Ni-Au-Cu compound NiAu4Cu5 [P4/mmm, no. 123], (110) face, t_film = 4.1 Å by PBEsol → work function 5.21 eV
manganese germanide (Mn2Ge) [P-62m, no. 189], (10-10) face, t_film = 11.1 Å by r2SCAN → work function 4.15 eV
Pt, thin (111)-oriented layer, ~9 Å thick, outermost Pt replaced by Ni by PBEsol → work function 5.00 eV
tantalum tungsten tin sulfide (TaW2SnS8), sulfur-site chlorine (next to 3 W) in a sheet, on 1 of 32 sublattice sites by r2SCAN (remark: doubtful) → work function 5.95 eV